DFT-r2SCAN gives tetragonal Cu2AuGeS4 in #121 an enthalpy of formation of -0.29 eV atom⁻¹.
DFT-r2SCAN predicts that ternary skutterudite Co2Ge3Se3 has a modulus of rigidity of 79.6 GPa, a Young's modulus of elasticity of 191 GPa, a lateral contraction ratio ν of 0.20, a calculated density of 6.67 g/cm3, a B of 106 GPa and a universal elastic anisotropy index of 0.09. As measured, CoGe1.5Se1.5 (alloy, skutterudite-type) has a density of 6.65 g/cm³ (298 K, X-ray diffraction).